1. amorphous InGaZnO_x (In/Ga/Zn molar ratio 1/1/2), O atom (bonded to 1 In, 1 Ga and 1 Zn; 3.68 Å from the defect) at interstitial H (charge +1; as a hydroxyl; nearest metals Zn at 2.2 Å, Zn at 2.4 Å, Zn at 2.5 Å, Ga at 2.5 Å and In at 2.7 Å): DFT-r2SCAN (remark: such values missed their lab check; a learned potential made the glass) quadrupole coupling C_Q of ¹⁷O 5.02 MHz, field-gradient asymmetry η 0.45
2. InGaZnO$_{4}$ [P2/m, No. 10], nitrogen-fluorine pair (N$_{\mathrm{O}}$–F$_{\mathrm{O}}$), Ga and Zn ordered in rows, charge 0, C1 symmetry: DFT-r2SCAN mean distance from N to 2 Ga neighbours (for the defect's N) 1.884 Å, bond length F-Ga (at the defect) 1.923 Å, net spin moment 0 μB
3. CdI2-type VI2 [P-3m1]: r²SCAN+rVV10//rev-vdW-DF2 (remark: not checked against measurements; open d shells are described poorly without a U) formation energy (from solid V and I₂ gas) -1.1 eV/atom
4. gas-phase dissociation SnEt3 → SnEt2 + C2H5: PBE0-D3(BJ)//ωB97X-D3(BJ) (remark: not checked against measurements) bond dissociation energy at 0 K 1.52 eV
5. clean tungsten (110) surface, ordered monolayer of the alcohol C8H18O (R-OH → RO* + ½ H2, R = octyl), 4.72 molecules per nm², 1 per cell: rev-vdW-DF2 (remark: this kind of calculation missed its lab check) monolayer thickness (from the uncoated surface's top atom to the molecules', not counting H) 10.0 Å
6. thermal ALD of WSi$_{2}$ on Si-terminated tetragonal WSi$_{2}$(112) using WF$_{6}$ and then Si$_{3}$H$_{8}$, doses: 10 Pa for 2 s then 100 Pa for 10 s, with 5 s purges: a mean-field microkinetic model on rev-vdW-DF2 (worse than guessing on published processes) (remark: this model missed its lab check; some by-products' volatility is assumed; saturation is unsure, as dense layers rebuild the surface; a dose's limit may be the assumed depth at some temperatures) lowest temperature of the ALD window (scanned from 50 to 400 °C) 275 °C, highest temperature of the ALD window (scanned from 50 to 400 °C) 400 °C
7. As + Sr system (two neutral atoms in free space), lowest electronic state found, relative to the separate atoms: scalar-relativistic CCSD(T) (remark: not checked against measurements) interaction energy (1.5 Å apart) 22.73 eV, interaction energy (1.6 Å apart) 15.65 eV, interaction energy (1.8 Å apart) 7.381 eV, interaction energy (2 Å apart) 3.080 eV, interaction energy (2.2 Å apart) 0.970 eV, interaction energy (2.4 Å apart) -0.056 eV
8. gaseous Ga(OAc), name: (acetato)gallium: binary-encounter-Bethe (BEB) theory on Hartree-Fock orbitals with an ωB97M-V threshold (remark: not checked against measurements) total electron-impact ionization cross section at 10 eV 0.122 Å², total electron-impact ionization cross section at 12 eV 0.460 Å², total electron-impact ionization cross section at 15 eV 1.17 Å², total electron-impact ionization cross section at 20 eV 2.96 Å², total electron-impact ionization cross section at 30 eV 5.93 Å², total electron-impact ionization cross section at 50 eV 8.72 Å²